Calculations on Ba2Au5Ga3 (space group #115) with r2SCAN yield a mean Bader charge on barium atoms of 1.36 e, a mean Bader charge on gold atoms of -0.59 e and a mean Bader charge on gallium atoms of 0.07 e.
Calculations on ZnSc2Te4 (space group #227) with r²SCAN+rVV10 yield a mean Bader charge on zinc atoms of 0.65 e, a mean Bader charge on scandium atoms of 1.70 e and a mean Bader charge on tellurium atoms of -1.01 e.
With r2SCAN, we obtain for TaVB (space group #62) an elastic tensor component C11 of 477 GPa, an elastic tensor component C12 of 179 GPa, an elastic tensor component C13 of 122 GPa, an elastic tensor component C22 of 467 GPa, an elastic tensor component C23 of 151 GPa and an elastic tensor component C33 of 506 GPa.
Calculations on Ca2NiIrSn4 (space group #38) with r2SCAN yield a 5p-projected electron count per Sn site in the occupied bands of 3.0 and a centroid of the occupied Sn 5p PDOS (EF = 0) of -3.27 eV.